According to PBEsol, the In3PAs2 (11-20) surface (P3m1, #156) (film thickness 8.5 Å) has a mean NN distance of 2.572 angstrom, an extent of the slab's atomic coordinates along the surface normal of 7.064 angstrom and a closest atom–atom distance of 2.517 angstrom. According to PBEsol, the theta-Al2O3 (0 0 1) surface (film thickness 5.5 Å) has a mean NN distance of 1.759 angstrom, an extent of the slab's atomic coordinates along the surface normal of 4.304 angstrom and a closest atom–atom distance of 1.724 angstrom. According to PBEsol, the (11-20) surface of Zn4S3Se (P3m1) (3.8 Å film) has a mean NN distance of 2.256 angstrom, an extent of the slab's atomic coordinates along the surface normal of 2.568 angstrom and a closest atom–atom distance of 2.237 angstrom. According to PBE, the PbBi (1 1 0) surface (P4/mmm, #123) (film thickness 12.5 Å) has a mean NN distance of 3.429 angstrom, an extent of the slab's atomic coordinates along the surface normal of 9.918 angstrom and a closest atom–atom distance of 3.333 angstrom.